formula	case	method	remark	ground-state IAO charge of O [e]
Al2O3 on InGa3Zn2O8 (both amorphous)	O atom (bonded to 2 Al at 1.77 to 1.78 Å and 1 Ga at 1.83 Å; 2.4 Å from the defect's centre; 0.2 Å into the amorphous Al2O3 from the interface) at an O vacancy (charge 0; 1.9 Å into the amorphous Al2O3 from the interface) in a stack	HSE06	one small model of the interface	-0.87
monoclinic HfO2(001) on amorphous SiO2	O atom (bonded to 1 O at 1.44 Å, 1 Hf at 2.06 Å and 1 Y at 2.44 Å; bonded to the added Y; 0.6 Å into the monoclinic HfO2 from the interface) at Y on Hf's site (charge +1; 1.0 Å into the monoclinic HfO2 from the interface) in a stack	HSE06	one small model of the interface	-0.43
Al2O3 on InGaZn4O7 (both amorphous)	O atom (bonded to 3 Al at 1.73 to 1.86 Å; 2.7 Å from the defect's centre; 4.4 Å into the amorphous Al2O3 from the interface) at an O vacancy with added H (charge +3; 2.6 Å into the amorphous Al2O3 from the interface) in a stack	HSE06	one small model of the interface; includes a wider rearrangement of the stack; atoms move off their sites; the passivant doesn't stay bonded at the defect	-0.90
HfO2 on SiO2/Si(001)	O atom (bonded to 2 Si at 1.60 to 1.75 Å with an angle of 160°; 3.3 Å from the defect's centre; 0.1 Å into the Si from the Si/SiO2 interface at the channel's upper face) at interstitial H (charge -1; 0.9 Å into the Si from the Si/SiO2 interface at the channel's upper face) in a stack	HSE06	one small model of the interface	-0.93
SiO2 on (11-20) 4H-SiC	O atom (bonded to 1 H at 0.97 Å and 2 Si at 1.79 to 1.80 Å; bonded to the added H; 0.5 Å into the amorphous SiO2 from the interface) at N on C's site with added H (charge +2; 0.5 Å into the 4H-SiC from the interface) in a stack	HSE06	one small model of the interface	-0.72
amorphous ZrO2 on amorphous Al2O3	O atom (bonded to 3 Zr at 2.03 to 2.35 Å; 3.6 Å from the defect's centre; 1.7 Å into the amorphous ZrO2 from the interface) at interstitial H (charge -1; 4.0 Å into the amorphous ZrO2 from the interface) in a stack	HSE06	one small model of the interface; includes a wider rearrangement of the stack	-0.80
SiO2-on-silicon system with (111) substrate orientation	O atom (bonded to 2 Si at 1.62 to 1.63 Å with an angle of 168°; 2.2 Å from the defect's centre; 3.1 Å into the amorphous SiO2 from the interface) at an O vacancy (charge 0; 1.0 Å into the amorphous SiO2 from the interface) in a stack	HSE06	one small model of the interface	-0.91
amorphous SiO2 with an orthorhombic Hf0.5Zr0.5O2(100) overlayer	O atom (bonded to 2 Zr at 2.08 to 2.41 Å and 2 Hf at 2.16 to 2.30 Å; 2.3 Å from the defect's centre; 5.2 Å into the orthorhombic Hf0.5Zr0.5O2 from the interface) at an O vacancy (charge +2; 4.5 Å into the orthorhombic Hf0.5Zr0.5O2 from the interface) in a stack	HSE06	one small model of the interface; the alloy is an ordered stand-in; includes a wider rearrangement of the stack	-0.82
SiO2/strained-Si0.75Ge0.25(001) (in-plane lattice constant of Si)	O atom (bonded to 2 Si at 1.65 to 1.66 Å with an angle of 147°; 2.5 Å from the defect's centre; 1.2 Å into the amorphous SiO2 from the interface) at a Si dangling bond (backed by two Si and one Ge, a model of the Pb1 centre) with added OH (charge 0; 0.2 Å into the amorphous SiO2 from the interface) in a stack	HSE06	one small model of the interface; the alloy is an ordered stand-in	-0.91
amorphous Al2O3 with an orthorhombic Hf0.5Zr0.5O2(100) overlayer	O atom (bonded to 3 Al at 1.81 to 1.83 Å; 2.6 Å from the defect's centre; 2.3 Å into the amorphous Al2O3 from the interface) at an O vacancy (charge +2; at the interface) in a stack	HSE06	one small model of the interface; the alloy is an ordered stand-in	-0.88
HfO2/SiO2 dielectric stack on the (001) surface of Si0.5Ge0.5 constrained in plane to the Si lattice constant	O atom (bonded to 2 Si at 1.64 Å with an angle of 151°; 1.6 Å from the defect's centre; at the Si0.5Ge0.5/SiO2 interface at the channel's lower face) at a Si dangling bond (backed by one Ge, one O and one Si) (charge 0; spin moment 1 μB; 0.4 Å into the Si0.5Ge0.5 from the Si0.5Ge0.5/SiO2 interface at the channel's lower face) in a stack	HSE06	one small model of the interface; the alloy is an ordered stand-in	-0.89
amorphous Al2O3 film on a β-Ga2O3(-201) substrate	O atom (bonded to 1 Al at 1.78 Å and 2 Ga at 1.85 to 2.02 Å; 1.9 Å from the defect's centre; 0.7 Å into the amorphous Al2O3 from the interface) at an O vacancy (charge +2; 0.8 Å into the β-Ga2O3 from the interface) in a stack	HSE06	one small model of the interface; the glass has partly ordered; includes a wider rearrangement of the stack	-0.80